DFT results

With r2SCAN, we obtain for CuMnCrS₄ [Imma] a DOS(E_F) of 0.19 per eV per atom.
With r2SCAN, we obtain for Ta₃W₂Pd [P4/mmm] a DOS(E_F) of 0.85 per eV per atom.